Calculated properties

We ran r2SCAN+rVV10 on Sr-hardystonite (strontium zinc silicate) and found that its bulk modulus K is 101 GPa.
When the (11-21) surface of hexagonal Pt3B (No. 182) is calculated with DFT (r2SCAN), the surface formation energy is 1.54 J/m2.
We ran DFT (r2SCAN) on Fe5Al6 (I4/mmm) and found that its shear modulus of elasticity is 100 GPa and its tensile modulus is 236 GPa.
We ran DFT (r2SCAN) on SrZn4 (Cmcm) and found that its net magnetic moment μ is 0.00 μ_B/atom.
When a Cu interstitial in monoclinic SbAs3Te6 (No. 11) is calculated with a hydrogen-like model (on r2SCAN+rVV10's band mass) (remark: a hydrogen-like estimate), the donor ionization energy is 0.00 eV and the ionization energy of the deepest defect level, measured from the nearer band edge is 0.00 eV.
We ran DFT (r2SCAN) on the (110) surface of B33 HfPt (Cmcm) and found that its workfunction is 4.42 eV.
We ran r2SCAN+rVV10 on alpha-lanthanum sulfide and found that its shallow-donor binding energy in the hydrogenic effective-mass approximation is 23.6 meV, its donor Bohr radius is 16.33 Å and its static permittivity ε_s in the screened Coulomb potential of a point charge is 18.5.
We ran DFT (r2SCAN) on the (101) surface of SrPdAl6 (P4/mmm) and found that its workfunction is 3.30 eV.